Calculations on P42/nmc-phase HfO2 with 1.56% O-site vacancies left uncompensated (clamping: polar-phase (111) plane at 0% biaxial strain, orientation: lowest in energy for this phase, cell: Hf32O63) with PBEsol (remark: not checked against measurements) yield an ε_∞ (mean) of 5.35.

With LDA, we obtain for Sr/Mo co-substituted Pca2₁ ZrO2 (Sr on 3.12% of cation sites, Mo on 3.12% of cation sites) (zero stress, one Zr30SrMoO64 special quasirandom structure (SQS)) (remark: not checked against measurements) an ε_∞ (mean) of 5.61.